Calculated properties

C6H6N4O2 (space group P-1) by r²SCAN+rVV10 → band-gap shift per unit pressure -49.2 meV/GPa, calculated V(dE_g/dV) 0.93 eV, calculated hydrostatic deformation potential of the lowest direct gap (dE/d ln V) 1.09 eV, bulk modulus −V(∂P/∂V) 18.9 GPa
InAgSc (space group P-6m2) by DFT-r2SCAN → electric field gradient Vzz at Sc -2.93 ×10²¹ V/m², electric field gradient asymmetry η at the scandium nucleus 0.00, absolute value of eQV_zz/h at the scandium nucleus 15.6 MHz, position of the highest-frequency peak in the scandium NQR spectrum 3.34 MHz, electric field gradient Vzz at Ag 11.7 ×10²¹ V/m², electric field gradient asymmetry η at the silver nucleus 0.00
Li2RuF6 (space group P42/mnm) by DFT-r2SCAN → Néel temperature TN 1.2 K, mean-field transition temperature TMF 3.3 K, paramagnetic Curie temperature θp -6.3 K, magnon energy bandwidth 1.2 meV, spin-wave velocity vsw (maximum) 0.56 km s⁻¹
YSnTe (space group P4/nmm) by r²SCAN+rVV10 → N(EF) with SOC 0.47 per eV per atom
SnTa5B2 (space group I4/mcm) by DFT-r2SCAN → volume-normalized absorption cross section of a small nanosphere in water (400–700 nm) 14 μm²/μm³, volume-normalized absorption cross section of a small nanosphere in water (700–1350 nm) 4.3 μm²/μm³
Pd5Sb (space group C2/m) by DFT-r2SCAN → volume-normalized absorption cross section of a small nanosphere in water (400–700 nm) 19 μm²/μm³, volume-normalized absorption cross section of a small nanosphere in water (700–1350 nm) 4.0 μm²/μm³
PbEuLi2 (space group Fm-3m) by DFT-r2SCAN → size of the spin moment per europium atom with spin-orbit interaction included 6.89 μB
GdLaCl3 (space group C2/m) by r²SCAN+rVV10 → energy above hull (E_hull) 78 meV per atom, cohesion energy 4.71 eV per atom, mass density 4.71 g/cm³